{"formula": "HfZrW2Ge2", "sg": "I4mm", "case": "on the lattice of HfZrV2Ge2", "xc": "PET-OMAD-S (machine-learned potential)", "lowest optical phonon at the zone centre (negative if imaginary) [cm⁻¹]": 95.72}
{"formula": "YRu2Ga2B", "sg": "P4/mmm", "xc": "SevenNet-l3i5 (machine-learned potential)", "lowest optical phonon at the zone centre (negative if imaginary) [cm⁻¹]": 47.64}
{"formula": "pyrite-type O2Si", "case": "at p = 6 GPa", "xc": "vdW-DF3-opt1", "lowest optical phonon at the zone centre (negative if imaginary) [cm⁻¹]": 328.8}
{"formula": "HfGe2", "sg": "Cmcm", "case": "-4.5% biaxial strain in the (010) plane, other dimensions held", "xc": "MACE-MPA-0 (machine-learned potential)", "lowest optical phonon at the zone centre (negative if imaginary) [cm⁻¹]": 82.87}
{"formula": "In2N6Sc3Y", "sg": "P3m1, no. 156", "xc": "hybrid DFT (HSE06)", "lowest optical phonon at the zone centre (negative if imaginary) [cm⁻¹]": 78.81}
{"formula": "O5SbV", "sg": "C2/c, no. 15", "xc": "PET-OMAD-S (machine-learned potential)", "lowest optical phonon at the zone centre (negative if imaginary) [cm⁻¹]": 16.74}
{"formula": "monoclinic Ba2BiO6Ta", "xc": "DFT (r2SCAN)", "lowest optical phonon at the zone centre (negative if imaginary) [cm⁻¹]": 57.13, "mean electronic relative permittivity": 5.138, "long-wavelength refractive index (mean over directions)": 2.267}
{"formula": "BrKO6Pd", "sg": "P312, no. 149", "xc": "r2SCAN+D3(BJ)-ATM", "lowest optical phonon at the zone centre (negative if imaginary) [cm⁻¹]": 110.3, "mean electronic relative permittivity": 4.563, "long-wavelength refractive index (mean over directions)": 2.136}
{"formula": "Cu4Zn5", "sg": "I4/mmm, no. 139", "case": "at p = 16 GPa", "xc": "hybrid DFT (HSE06)", "lowest optical phonon at the zone centre (negative if imaginary) [cm⁻¹]": 112.2}
{"formula": "MgNi4Zr", "sg": "F-43m, no. 216", "xc": "PET-OMat-S (machine-learned potential)", "lowest optical phonon at the zone centre (negative if imaginary) [cm⁻¹]": 117.5}
{"formula": "hexagonal-diamond Ge", "case": "uniaxial [1-100] strain of -2%", "xc": "MACE-MPA-0 (machine-learned potential)", "lowest optical phonon at the zone centre (negative if imaginary) [cm⁻¹]": 74.04}
{"formula": "α-Cl6W", "case": "at p = 8 GPa", "xc": "HSE06+D3", "lowest optical phonon at the zone centre (negative if imaginary) [cm⁻¹]": 115.3}
{"formula": "cubic CTi", "case": "uniaxially strained by +1.5% along [001], zero transverse strain", "xc": "hybrid DFT (HSE06)", "lowest optical phonon at the zone centre (negative if imaginary) [cm⁻¹]": 488.8}
{"formula": "Sc2ZnAl", "sg": "P4/mmm", "case": "+1% biaxial strain in the (110) plane", "xc": "PET-OMAD-S (machine-learned potential)", "lowest optical phonon at the zone centre (negative if imaginary) [cm⁻¹]": 157.1}
{"formula": "LaYAgZn", "sg": "P4mm", "xc": "PET-MAD-S 1.6 (machine-learned potential)", "lowest optical phonon at the zone centre (negative if imaginary) [cm⁻¹]": 71.17}
{"formula": "CaMg2Sb2", "sg": "P-3m1, no. 164", "case": "at p = 4 GPa", "xc": "DFT (LDA)", "lowest optical phonon at the zone centre (negative if imaginary) [cm⁻¹]": 87.73}